First-principles data

- the aqueous cleavage of the Si-N bond of Si(OH)3-N(SiH3)2 (a cluster model of silicon nitride) by NH3, 3 further explicit waters, etchant at 1 mol/L, associative path: PBE0-D3(BJ)/SMD//B3LYP-D4 (remark: this method missed its lab check; in ωB97M-V/SMD it lies below a neighboring minimum, so is no barrier from that side) ΔG(isolated reactants → transition state 2) for cleavage of the Si–N bond at 25 °C 88.6 kJ mol⁻¹
- reaction Al(C2H5)2* + RuF5* → Al(C2H5)2F* + RuF4* on the Al-terminated RuAl(100) surface: harmonic transition-state theory on optB88-vdW//rev-vdW-DF2 (remark: the same calculation in rev-vdW-DF2 missed its lab check on barriers; a lower minimum lies just before the saddle) base-10 logarithm of the per-site forward rate constant in s⁻¹ at 200 °C and unit coverages 10.7, base-10 logarithm of the per-site forward rate constant in s⁻¹ at 300 °C and unit coverages 11.2, base-10 logarithm of the per-site forward rate constant in s⁻¹ at 400 °C and unit coverages 11.6
- gas-phase dissociative electron attachment e⁻ + AsCl2(NHMe) → AsCl(NHMe)⁻ + Cl: CCSD(T)//ωB97X-D3(BJ) (remark: not checked against measurements) thermodynamic energy threshold E_thr at 0 K 1.88 eV
- O at the Σ3(111)[1-10] coherent twin boundary in fcc Rh, boundary loaded with 1.33 solute atoms per nm²: r²SCAN (remark: this method missed its lab check; the solute's site lies off the boundary plane) ΔE_seg of the lowest-energy segregation site vs. the most stable bulk Rh site (negative = favourable) -0.04 eV
- *N2H4 → *NH2NH + *H on NH*-precovered Ru(0001), 5.9 NH* nm⁻², periodic surface cell of 1.02 square nanometres: r²SCAN+rVV10//rev-vdW-DF2 (remark: the same calculation in rev-vdW-DF2 missed its lab check on clean surfaces' barriers) forward barrier Ea,fwd, referenced to the adsorbed reactant 0.75 eV, reverse Ea relative to isolated adsorbed products 1.38 eV, ETS(covered) − ETS(clean), both relative to the gas phase 0.35 eV
- rutile TiO2 with 1 Ga for Ti and 1 V for Ti in 8 formula units, lowest arrangement found, stress-free, space group P1: r²SCAN+rVV10 (remark: not checked against measurements) maximum atomic displacement of O relative to its ideal position 0.11 angstrom
- Rh5B4 (P63/mmc): optB88-vdW//rev-vdW-DF2 (remark: not checked against measurements; has imaginary modes) formation free energy at 200 °C including harmonic vibrational contributions -0.367 eV atom⁻¹, formation free energy at 300 °C including harmonic vibrational contributions -0.372 eV atom⁻¹, formation free energy at 400 °C including harmonic vibrational contributions -0.377 eV atom⁻¹
- zinc-blende GaSb (F-43m), Ge_Sb center: DD-RSH-CAM + a hydrogenic model with r²SCAN's band mass (remark: an unsure finite-size correction; spin-orbit coupling matters here, and is left out; this method missed its lab check) (0/−) level relative to the valence band maximum 0.02 eV, (0/−) level's depth below the conduction band minimum 1.00 eV [measured: GaSb (F-43m): defect level above the valence band = 9.5 meV (for Ge, acceptor, Sb site); GaSb (zincblende, F-43m): defect level above the valence band = 0.009 eV (for Ge, acceptor, approximate)]
- CuAu-type InGaAs2, Vac_As–H_i, In and Ga in alternate (001) planes (the real alloy is mostly random), charge 0, atom: Ga with 1 H at 1.57 Å and 3 As at 2.46 Å, 1.6 Å from the defect: r²SCAN ΔSCF (remark: such values missed their lab check, which had only other elements; one k-point can split like atoms by about 0.3 eV) change in gallium 2p binding energy from its perfect-crystal value -0.38 eV, initial-state contribution to the Ga 2p core-level shift relative to the perfect crystal -0.40 eV, screening contribution to the Ga 2p binding-energy shift with respect to the pristine crystal 0.02 eV
- the gas-phase dissociation TeH(OMe)⁺ → Te(OMe)⁺ + H: ωB97M-V//ωB97X-D3(BJ) (remark: not checked against measurements) reaction energy for dissociation at 0 K 2.61 eV
- gaseous SbH(NHMe)2, name: hydridobis(methylamido)antimony: ωB97M-V without VV10//ωB97X-D3(BJ) (remark: not checked against measurements) static isotropic electronic polarizability α_iso 12.7 Å3
- pair of neutral Re and Bi atoms in vacuum, unrestricted formalism, lowest electronic state obtained: scalar-relativistic r²SCAN number of unpaired electrons (nα − nβ) at r = 2 Å 2